DFT results

free-standing (110) film of 11 cation layers cut from zinc blende (F-43m) GaN, pristine surface, indexed using lattice parameters 4.5, 4.5 and 4.5 Å by r2SCAN+rVV10 (remark: not checked against measurements) → cation layer 1–2 spacing (surface layer = 1, avg. of both sides) 1.339 Å, cation layer 2–3 spacing (surface layer = 1, avg. of both sides) 1.654 Å, cation layer 3–4 spacing (surface layer = 1, avg. of both sides) 1.570 Å, cation layer 4–5 spacing (surface layer = 1, avg. of both sides) 1.596 Å, cation layer 5–6 spacing (surface layer = 1, avg. of both sides) 1.589 Å